Simulation summary

Crystal & Theory & Remark & Reaction energy (each species adsorbed separately) [eV] \\
\hline
dissociation of adsorbed SiF$_{2}$I$_{2}$ into SiF$_{2}$I* and I* on Si-terminated CoSi$_{2}$(111) & optB88-vdW//rev-vdW-DF2 & not checked against measurements & -1.23 \\
H$_{2}$(a) + Cl(a) → HCl(a) + H(a) on Ir(111) & RPBE//rev-vdW-DF2 & not checked against measurements & 0.18 \\